We ran HSE06 on a Zr atom (bonded to 6 O at 1.96 to 2.52 Å; 1.8 Å from the defect's centre; 2.3 Å into the amorphous Hf0.5Zr0.5O2 from the interface) at an O vacancy (charge +2; 2.7 Å into the amorphous Hf0.5Zr0.5O2 from the interface) in a stack of a-Hf0.5Zr0.5O2/a-SiO2 stack (remark: one small model of the interface; includes a wider rearrangement of the stack; atoms move off their sites) and found that its zirconium partial atomic charge (IAO scheme, ground state) is 1.62 e.
When a Zr atom (bonded to 7 O at 2.12 to 2.36 Å; 1.9 Å from the defect's centre; 2.6 Å into the amorphous ZrO2 from the interface) at an O vacancy (charge 0; 4.2 Å into the amorphous ZrO2 from the interface) in a stack of amorphous ZrO2 on amorphous Al2O3 is calculated with HSE06 (remark: one small model of the interface; includes a wider rearrangement of the stack), the zirconium partial atomic charge (IAO scheme, ground state) is 1.33 e.